Simulation summary

| compound | symmetry | system | experiment | functional | remark | result |
|---|---|---|---|---|---|---|
| La2AsTe (110) surface | P4/mmm | slab thickness = 15.6 Å | - | HSE06 | doubtful: it includes the strain energy of another functional's geometry | surface energy per unit area 0.46 J m⁻² |
| ZrSrBa5O8 | Immm | - | - | PBEsol | - | transverse sound velocity vt of the polycrystalline aggregate 2.808 km/s; Debye temperature from elastic constants 344.5 K |
| Cr3C2 | Cmcm | (110) surface, 8.0 Å film | bulk Cr3C2 (Pnma): band gap = 0 eV (metallic, no gap) | PBEsol | - | calculated band gap 0.00 eV |
| Mo2W2STe7 | P3m1 | neutral tellurium vacancy defect (site 6 of 7), supercell size: 36 atoms | - | PBEsol+DMFT | - | largest local d moment surviving at long times in the paramagnet 0.564 μB; maximum short-time (τ = 0) d-shell moment 1.840 μB |
| AlGa3P2As2 | Cmm2 | neutral phosphorus-on-gallium antisite (site 2 of 2), supercell size: 32 atoms | - | HISS | - | calculated largest gap near EF 0.819 eV; calculated HOMO-LUMO gap 0.551 eV |
| AuCu3-type In3Yb (111) surface | - | slab thickness = 10.5 Å | - | PBEsol | - | work function Φ 3.87 eV |
| Al2GeTe | I-42d | - | - | PET-OMat-S (machine-learned potential) | - | mean atomic volume 27.5 A^3/atom |
| GaYGe (11-20) surface | P3m1 | slab thickness = 8.2 Å | - | r2SCAN+D3(BJ)-ATM | doubtful: the cells may differ in a second way, such as a distortion that only some of them made, so their differences needn't come from the stated change | surface energy per unit area 1.07 J m⁻² |
| GeS | Amm2 | gallium on the germanium site (4-fold site), substitution level 1/12 | - | rVV10 | - | substitution energy E_sub 0.14 eV |
| MgC2 | P42/mnm | Au substituting for Mg, 1 in 16 | - | LDA | - | total spin moment ms of the cell 0.994 μB; largest atomic spin magnetic moment 0.394 μB |
| Zn2Ca2Sr | I4/mmm | - | - | HSE06 | - | ΔHf -0.07 eV atom⁻¹ |
| At | Cmce | - | - | PET-MAD-S 1.6+D3(BJ) (machine-learned potential) | doubtful: it relaxed to a cell whose proportions differ from the given one's by over 8% | mean atomic volume 45.8 A^3/atom |